Calculated properties

exchange reaction BCl3(g) + SiH(CH3)3(g) → BHCl2(g) + SiCl(CH3)3(g)
functional: ωB97M-V//ωB97X-D3(BJ)
remark: not checked against measurements
enthalpy of the singlet transition state relative to the separated reactants at 298 K: 57.1 kJ/mol

the gas-phase protolysis MoBr4 + HI → MoBr3I + HBr
functional: r²SCAN-D4//ωB97X-D3(BJ)
remark: the same calculation in ωB97M-V missed its lab check on activation energies
Δ‡H at 298 K (triplet PES, referenced to separated reactants): 51.9 kJ/mol

the gas-phase reaction SiCl(CH3)3 + Si(OH)(NH2)3 → Si(CH3)3(OSi(NH2)3) + HCl, second reactant: a molecular model of a silanol on nitride; surface modeled: silicon nitride
functional: ωB97M-V//ωB97X-D3(BJ)
remark: not checked against measurements
enthalpy of the singlet transition state relative to the separated reactants at 298 K: 86.3 kJ/mol

the gas-phase reaction SiH3(NMe2) + NH3 → SiH2(NH2)(NMe2) + H2
functional: PBE0-D3(BJ)
remark: not checked against measurements; the barrier from the reactants' complex may be much higher
one-step enthalpic barrier at 298 K, measured from the isolated reactants: 130.2 kJ/mol
entropy of the transition state relative to the separated reactants at 298 K and 1 bar, single step: -157 J/(mol K)

gas-phase reaction Al(C2H5)2Br → AlH(C2H5)Br + C2H4
functional: rev-vdW-DF2//PBE0-D3(BJ)
remark: the same calculation in ωB97M-V missed its lab check on main-group barriers; the saddle lies below the separated products
activation enthalpy at 298 K (one step): 116.7 kJ/mol

gas-phase abstraction pathway from TiF4 + CH3 to TiF3 + CH3F
functional: PW6B95-D3(BJ)//ωB97X-D3(BJ)
remark: the same calculation in ωB97M-V missed its lab check on activation energies
ΔH‡(298 K) relative to separated reactants on the doublet surface: 94.7 kJ/mol

gas-phase reaction Mo(NEt2)5 → MoH(NEt2)4 + EtN=CHMe
functional: r²SCAN-D4//PBE0-D3(BJ)
remark: not checked against measurements
enthalpy of activation at 298 K (one step): 153.6 kJ/mol

the gas-phase reaction SnH3(OEt) → SnH3(OH) + C2H4
functional: CCSD(T)//PBE0-D3(BJ)
remark: not checked against measurements
enthalpy of activation at 298 K (one step): 257.9 kJ/mol

gas-phase reaction SnH3(SiH3) → SnH2 + SiH4
functional: ωB97M(2)//PBE0-D3(BJ)
remark: not checked against measurements
enthalpy of activation at 298 K (one step): 146.0 kJ/mol

exchange reaction TaF5(g) + SiH2Cl2(g) → TaClF4(g) + SiH2ClF(g)
functional: r²SCAN-D4//ωB97X-D3(BJ)
remark: not checked against measurements
enthalpy of the singlet transition state relative to the separated reactants at 298 K: 31.4 kJ/mol

the gas-phase reaction Si(CH3)3(N(CH3)2) + HOSiH2OSiH2OH → Si(CH3)3(OSiH2OSiH2OH) + HN(CH3)2, second reactant: a molecular model of a pair of neighbouring silanols; surface modeled: silica
functional: ωB97M-V//ωB97X-D3(BJ)
remark: not checked against measurements; a proton relay through the neighboring OH wasn't searched, and can be far lower; part of the path wasn't followed, so the barrier may be higher
enthalpy of the singlet transition state relative to the separated reactants at 298 K: 20.0 kJ/mol

gas-phase reaction GaMe2(OtBu) → GaMe2(OH) + Me2C=CH2
functional: CCSD(T)//PBE0-D3(BJ)
remark: not checked against measurements
enthalpy of activation at 298 K (one step): 255.3 kJ/mol

the gas-phase reaction Hf(CH3)2Cp2 + Si(OH)(OSiH3)3 → Hf(CH3)Cp2(OH) + Si(CH3)(OSiH3)3, second reactant: a molecular model of a lone silanol; surface modeled: silica
functional: PW6B95-D3(BJ)//ωB97X-D3(BJ)
remark: not checked against measurements
enthalpy of the singlet transition state relative to the separated reactants at 298 K: 34.8 kJ/mol

gas-phase reaction SiH(NMe2)3 + HF → SiF(NMe2)3 + H2
functional: ωB97M-V//PBE0-D3(BJ)
remark: not checked against measurements; the barrier from the reactants' complex may be much higher
one-step enthalpic barrier at 298 K, measured from the isolated reactants: 102.5 kJ/mol
activation Gibbs energy ΔG‡ at 298 K and 1 bar for a single step, with separated reactants as the zero of energy: 148 kJ/mol
activation Gibbs energy ΔG‡ at 500 K and 1 bar for a single step, with separated reactants as the zero of energy: 178 kJ/mol
activation Gibbs energy ΔG‡ at 700 K and 1 bar for a single step, with separated reactants as the zero of energy: 207 kJ/mol

the gas-phase abstraction SiF4 + SiH3 → SiF3 + SiH3F
functional: PBE0-D3(BJ)//ωB97X-D3(BJ)
remark: the same calculation in ωB97M-V missed its lab check on activation energies
ΔH‡(298 K) relative to separated reactants on the doublet surface: 105.7 kJ/mol

gas-phase reaction MoOF4 + SiCl(OSiH3)3 → MoOClF3 + SiF(OSiH3)3, second reactant: a molecular model of a chloride; surface modeled: silica
functional: ωB97M-V//ωB97X-D3(BJ)
remark: not checked against measurements
enthalpy of the singlet transition state relative to the separated reactants at 298 K: 53.0 kJ/mol